Calculated properties

zinc-blende GaAs (F-43m), Cr on Ga's site, charge -1, spin 2, about Cs symmetry, nucleus: Ga with 4 As at 2.43 to 2.47 Å, 3.99 Å from the atom with the most spin, mean of 2 alike by HSE06 hybrid DFT (remark: the isotropic part lacks core polarization) → principal ⁶⁹Ga hyperfine value (smallest in size) 27.0 MHz, principal ⁶⁹Ga hyperfine value (middle in size) 27.3 MHz, principal ⁶⁹Ga hyperfine value (largest in size) 29.1 MHz
gallium nitride, Sc-Li pair (Sc_Ga–Li_Ga), charge 0, spin 1, about Cs symmetry, nucleus: Ga with 4 N at 1.93 to 1.95 Å, 1.95 Å from the atom with the most spin, mean of 2 alike by HSE06 hybrid DFT (remark: the isotropic part lacks core polarization) → principal ⁶⁹Ga hyperfine value (smallest in size) -49.8 MHz, principal ⁶⁹Ga hyperfine value (middle in size) -51.1 MHz, principal ⁶⁹Ga hyperfine value (largest in size) -51.6 MHz
gallium phosphide, Sb substituting for Ga (Sb_Ga), charge -1, spin 1/2, about C3v symmetry, nucleus: Ga with 4 P at 2.36 Å, 8.34 Å from the atom with the most spin, mean of 3 alike by HSE06 hybrid DFT (remark: the isotropic part lacks core polarization) → principal ⁶⁹Ga hyperfine value (smallest in size) 32.9 MHz, principal ⁶⁹Ga hyperfine value (middle in size) 33.1 MHz, principal ⁶⁹Ga hyperfine value (largest in size) 36.9 MHz
β-Ga2O3 (C2/m), Al on Ga's site next to Be on Ga's site, charge +1, spin 1, on the Ga site with 4 O at a mean 1.84 Å and the Ga site with 6 O at a mean 2.00 Å, about C1 symmetry, nucleus: Ga with 4 O at 1.81 to 1.93 Å, 3.37 Å from the atom with the most spin by HSE06 hybrid DFT (remark: the isotropic part lacks core polarization) → principal ⁶⁹Ga hyperfine value (smallest in size) -31.9 MHz, principal ⁶⁹Ga hyperfine value (middle in size) -33.0 MHz, principal ⁶⁹Ga hyperfine value (largest in size) -34.1 MHz